Calculated properties

Tetrakis(dimethylamido)hafnium adsorbed on a full inhibitor layer of FC6H4NH2 (bound by FC6H4NH2 + OH* → C6H5NF* + H2O; 3.3 per nm²) on amorphous HfO2 with 6.7 OH per nm² (1.19 nm² cell) was studied in transition-state theory on HSE06-D3(BJ)//r2SCAN+rVV10 (remark: not checked against measurements; one patch of a glass that a learned potential made; with estimated vibrations), where its Arrhenius activation energy of molecular desorption at 250 °C equals 0.74 eV, its common logarithm of k_des in s⁻¹ for the molecularly adsorbed species leaving intact at 150 °C equals 10.3, its common logarithm of k_des in s⁻¹ for the molecularly adsorbed species leaving intact at 250 °C equals 12.0 and its common logarithm of k_des in s⁻¹ for the molecularly adsorbed species leaving intact at 350 °C equals 13.1.
Within transition-state theory on optB88-vdW//r2SCAN+rVV10, the reaction HfCl4 → HfCl3* + Cl* at a full inhibitor layer of phenylphosphonic acid (bound by PhPO3H2 → PC6H6O3* + ½ H2; 4.7 per nm²) on clean (111) facet of Cu (1.48 nm² supercell, gas pressure 10 Pa) (remark: not checked against measurements; from a constrained structure, not a true saddle; the inhibitors move aside, over an unknown barrier; the top may be a constrained point on the way into the layer; with estimated vibrations) is found to have a log10 of the first-order rate constant for reaction of the adsorbed species, in s⁻¹, at 250 °C of -21.3.
Within transition-state theory on rev-vdW-DF2//r2SCAN+rVV10, the reaction O-[C10H23Si]* + MoO2Cl2 → O-MoOCl2(O[C10H23Si])* at a full inhibitor layer of (dimethylamino)dimethyl(octyl)silane (bound by SiMe2(nOct)(NMe2) + H* → SiC10H23* + C2H7N; 2.8 per nm²), less one molecule per cell, on amorphous SiO2 with 4.1 OH per nm² (1.45 nm² cell, gas at 10 Pa) (remark: not checked against measurements; one patch of a glass that a learned potential made; the reference layer relaxed to a lower form; the slab has a lower form; with estimated vibrations) is found to have a log10 of the first-order rate constant for reaction of the adsorbed species, in s⁻¹, at 400 °C of -0.2.
The reaction AlCl3 → AlCl2* + Cl* at a full inhibitor layer of aniline (bound by aniline → C6H6N* + ½ H2; 2.7 per nm²) on bare W(110) (1.48 nm² cell) was studied in rev-vdW-DF2//r2SCAN+rVV10 (remark: not checked against measurements; the inhibitors move aside, over an unknown barrier), where its transition-state level, with the zero of energy at the separated reactants equals -0.76 eV, its activation barrier from the adsorbed state equals 0.84 eV and its E(adsorbed products) − E(separated reactants) equals -1.00 eV.
The reaction C2F3O2* → CF3* + CO2 at a full inhibitor layer of CF3COOH (bound by CF3COOH → C2O2F3* + ½ H2; 5.6 per nm²) on bare (100) face of TiN (slab cell with a surface area of 1.78 nm²) was studied in transition-state theory on optB88-vdW//r2SCAN+rVV10 (remark: r2SCAN+rVV10 missed its lab check on layers' densities and losses; a higher saddle may lie on the way; with estimated vibrations), where its Arrhenius Ea,fwd at 250 °C equals 2.75 eV, its log10 of the first-order rate constant of the forward reaction in s⁻¹ at 250 °C equals -13.3 and its log kb (base 10, backward reaction, s⁻¹) at 250 °C equals 3.7.
HfCl4 adsorbed on a full inhibitor layer of (dimethylamino)trimethylsilane (bound by SiMe3(NMe2) → SiC5H14N* + ½ H2; 2.2 per nm²), less one molecule per cell, on clean (10-10) facet of Ru (slab cell with a surface area of 0.92 nm²) was studied in r2SCAN+rVV10 (remark: not checked against measurements; r2SCAN+rVV10's magnetism here may be an artefact), where its molecular adsorption energy (negative if bound) equals -3.61 eV.
Tetrakis(dimethylamido)hafnium adsorbed on a full inhibitor layer of octylphosphonic acid (bound by OctPO3H2 + NH2* → PC8H18O3* + NH3; 4.3 per nm²) on amorphous Si3N4 with surface densities of 4.3 NH2 and 4.3 NH per nm² (slab cell with a surface area of 1.16 nm²) was studied in transition-state theory on ωB97M-V//r2SCAN+rVV10 (remark: not checked against measurements; one patch of a glass that a learned potential made; the slab has a lower form; with estimated vibrations), where its common logarithm of k_des in s⁻¹ for the molecularly adsorbed species leaving intact at 150 °C equals 11.8.